First-principles data

Crystal	System	Method	Remark	Result
ZnSiN2(010) (Pna2_1)/Y3TaO7(010) (C222_1) interface	-	r2SCAN+rVV10	-	work per unit area to separate the interface into two free surfaces 1.56 J/m²; shortest film–substrate distance 1.64 Å; potential step due to the interface dipole 0.60 eV
YF3(010) (Pnma)/Te(10-10) (P3_121) heterojunction	-	r2SCAN+rVV10 with HSE06 band edges	-	valence band offset (YF3 relative to Te) -6.15 eV; conduction band offset (YF3 relative to Te) 3.76 eV
MgAl2O4(110) (Fd-3m)/KNbO3(010) (Amm2) interface	-	r2SCAN+rVV10	-	work per unit area to separate the interface into two free surfaces 2.49 J/m²; shortest film–substrate distance 1.88 Å; potential step due to the interface dipole 0.36 eV
Sc3Nb in contact with a-HfO2	-	r2SCAN with HSE06 band edges	a learned potential made the glass; doubtful	φ_Bp 4.527 eV
crystalline Zr3MoN4 in contact with a-HfO2	-	r²SCAN	a learned potential made the glass; this method failed its lab check	effective gate work function φ_m,eff 3.477 eV
GeO2/Ge(001) heterojunction with B replacing an interfacial Ge atom	sheet concentration of 1.55×10¹⁴ atoms/cm²	r²SCAN	includes band bending; a lone dopant may differ; an idealized interface; this method failed its lab check	ΔV_dopant (electron energy, GeO2 − Ge) 0.38 eV
film of ScPt3 on SiGe(110)	-	r2SCAN with HSE06 band edges	this method failed its lab check	φ_Bn 0.77 eV; φ_Bp 0.26 eV
Sb in place of Si at the interface of SiO2 on Si(001), rough model	1.69×10¹⁴ per cm²	r²SCAN	energies inside the oxide are probably several eV too high; an idealized interface; this method failed its lab check	relative energy E_rel on an interior Si lattice site (main interface site taken as zero) 0.08 eV; energy change on moving the solute from the main interface site to a substitutional site in the 6th Si atomic layer 0.10 eV; dopant energy on the Si lattice site in the third Si atomic layer from the interface, relative to the primary interface site 0.00 eV; energy on the substitutional site in the first atomic layer of Si relative to the main interface site 1.12 eV; energy for Si-site substitution in the second atomic layer of Si with respect to the main interfacial site 0.11 eV; E(X_O, interface) − E(X, main interface site) 0.02 eV